First-principles data

- PtCo3Ge4 [Pm]: LDA (remark: doubtful: it includes the strain energy of another functional's geometry) formation energy -0.38 eV per atom
- Al4ZrSiO10 [Amm2]: r2SCAN hole mass (harmonic mean over directions) 1.347 m_e
- CrZrTaC3 [Imm2], Si atom occupying a C lattice site (Si_C) (site 3 of 3), 1 in 15: r2SCAN (remark: doubtful) density of states within about 0.4 eV of the Fermi level 0.302 states/eV per atom, spin polarisation near the Fermi level 11.36 %, net spin moment of the cell 5.666 μB, largest spin moment on one atom 2.369 μB
- Hg2Zn2SeTe3 [P-4m2], As substituting for Te (next to 2 Hg and 2 Zn), 1 in 12: PBEsol substitution energy 0.79 eV